Simulation summary

| Crystal | Symmetry | Case | Method | Remark | Result |
|---|---|---|---|---|---|
| bixbyite indium(III) oxide | Ia-3 | defect pair of a Mg-for-In substitution and a Zn-for-In substitution (Mg_{In}–Zn_{In}), charge -1, spin 1/2, on the In site with 6 O at a mean 2.18 Å and the In site with 6 O at a mean 2.19 Å, about C1 symmetry, nucleus: In with 6 O at 2.13 to 2.25 Å, 4.8 Å from the atom with the most spin | HSE | this charge is never the stable one | net spin on the atom (in its Voronoi cell) 0.000 electrons; net s spin on the atom (in its PAW sphere) -0.001 electrons; net d spin on the atom (in its PAW sphere) 0.001 electrons |
| 4H-silicon carbide | P63mc | defect pair of a F-for-C substitution and a vanadium-for-Si substitution, 4H polytype, charge 0, spin 1, on the hexagonal site of Si and the quasi-cubic site of C, about Cs symmetry, nucleus: C with 3 Si at 1.85 to 1.86 Å and 1 V at 1.99 Å, 1.99 Å from the atom with the most spin | r2SCAN on HSE06 geometries | - | net spin on the atom (in its Voronoi cell) -0.019 electrons |
| theta-aluminum oxide | - | defect pair of a Hf-for-Al substitution and a vacancy on the Al sublattice (Hf_{Al}–V_{Al}), charge 0, spin 1, on the Al site with 4 O at a mean 1.77 Å and the Al site with 4 O at a mean 1.77 Å, about Cs symmetry, nucleus: Hf with 6 O at 1.83 to 2.28 Å, part of the defect, 3.36 Å from the atom with the most spin | PBEsol on HSE06 geometries | the ground state is unsure | net spin on the atom (in its Voronoi cell) -0.002 electrons |
| ferroelectric orthorhombic hafnia | - | defect pair of a F-for-O substitution and a Zr-for-Hf substitution (F_{O}–Zr_{Hf}), charge 0, spin 1/2, on the O site with 3 Hf at a mean 2.10 Å, about C1 symmetry, nucleus: Zr with 6 O at 2.10 to 2.38 Å and 1 F at 2.21 Å, part of the defect and with the most spin | r2SCAN on HSE06 geometries | the electron may be partly the host's own | net spin on the atom (in its Voronoi cell) 0.463 electrons |